Calculated properties

formula	space group	theory	result
BaAgCsCl4	P21/m, no. 11	r²SCAN+rVV10	energy separation between the two highest valence bands 0.00 eV
AuPt2Ba6Br3	C2/m, no. 12	r²SCAN+rVV10	computed band-gap energy 0.00 eV
AlZn2La3	P4/mmm, no. 123	DFT (r2SCAN)	enthalpy of formation -0.34 eV atom⁻¹
SnCu3Pd4	P4/mmm, no. 123	DFT (r2SCAN)	electric field gradient V_zz at Pd 3.17 ×10²¹ V/m²; EFG asymmetry (Pd) 0.62; magnitude of C_Q(Pd) 50.6 MHz; highest-frequency Pd NQR line 14.3 MHz; electric field gradient V_zz at Sn 2.37 ×10²¹ V/m²; EFG asymmetry (Sn) 0.00